Calculated properties

Formula; Case; Theory; Remark; Result
N on O's site with added H near the interface of amorphous Al2O3 on ZnO(11-20); 2.3 angstroms inside the ZnO from interface 1; TASK; "one site in one model; shallow levels aren't counted; the passivant doesn't stay bonded at the defect"; "stable defect charge at E_F − E_V = 0, with E_V that of ZnO 1 e; lowest-energy charge state with the Fermi level at the ZnO CBM 0.00 e"
cluster of 5 rhodium atoms on hydroxylated monoclinic HfO₂(1̄11) with terminal and bridging OH densities of 2.3 and 2.3 per nm²; adsorbed without reacting with the surface; r2SCAN+rVV10; this method missed its lab check; relative energy of the upright or heaped isomer with respect to the flat-lying isomer -0.53 eV
oxidative addition of CH₄ to Rh(hfac)(CO)₂ in the gas phase, giving RhH(hfac)(CH₃)(CO)₂; hfac: hexafluoroacetylacetonate; PW6B95-D3(BJ)//ωB97X-D3(BJ); the same calculation in ωB97M-V missed its lab check on transition metals' reaction enthalpies; enthalpy of reaction at 298 K 114.4 kJ mol⁻¹
O vacancy near the interface of SiO₂ deposited on the polar faces of Al₀.₂₅Ga₀.₇₅N; 3.0 Å into the amorphous SiO2 from interface 1, the metal face, (0001), of Al0.25Ga0.75N against SiO2, total charge 0, reaction: Si-Si + H2O → Si-OH + H-Si; r²SCAN; "one path at one site in one model; may include a change elsewhere in the stack; not checked against measurements"; "ΔE_IS vs. neutral site + H₂O(g) -1.46 eV; ΔE_TS vs. neutral site + H₂O(g) 1.94 eV; formation energy of the final state from the neutral site and gas-phase H₂O -0.87 eV"
amorphous In-Ga-Zn oxide (In:Ga:Zn = 5:1:6); "O atom (neighbours In at 2.03 Å (which has 5 O), In at 2.08 Å (3 O), In at 2.09 Å (5 O); 2.55 Å from the defect) at an O vacancy (charge 0; the missing O was bonded to 3 In; nearest metals In at 1.5 Å, In at 2.2 Å, In at 2.6 Å, In at 3.5 Å and Zn at 3.5 Å)"; r2SCAN ΔSCF; "not checked against measurements; a learned potential made the glass; includes a lasting rearrangement of the glass"; O 1s core-level shift (CLS) from the mean O binding energy in the pristine film -0.32 eV
Ge(110), with one H on each top Ge atom; etch step (*Ge)(*GeH)2GeCl + Cl2(g) → (*GeH)2GeCl2 + *GeCl (Cl2 breaking the Ge-Ge back bond), 1.36 nm² cell; r2SCAN+rVV10; not checked against measurements; reaction energy relative to the separated reactants -2.19 eV
gaseous WFCl; name: chlorofluorotungsten; binary-encounter-Bethe (BEB) theory on G0W0 levels//ωB97X-D3(BJ); "not checked against measurements; a ground state's spin is unsure"; "total electron impact ionisation cross-section at 8 eV 0.0366 Å²; total electron impact ionisation cross-section at 10 eV 0.459 Å²; total electron impact ionisation cross-section at 12 eV 1.15 Å²; total electron impact ionisation cross-section at 15 eV 2.37 Å²; total electron impact ionisation cross-section at 20 eV 4.62 Å²; total electron impact ionisation cross-section at 30 eV 7.49 Å²"
lone molybdenum adatom on a pseudomorphic Ru monolayer film on W(110); -; transition-state theory on RPBE with PBEsol's prefactor; "not checked against measurements; the clean slab's structure differs between functionals; the added element's arrangement is assumed"; "per-path rate constant for hopping in the lowest-barrier direction at 25 °C 9.3 s⁻¹; per-path rate constant for hopping in the lowest-barrier direction at 100 °C 2000 s⁻¹; per-path rate constant for hopping in the lowest-barrier direction at 250 °C 920000 s⁻¹; per-path rate constant for hopping in the lowest-barrier direction at 400 °C 2.8e+07 s⁻¹"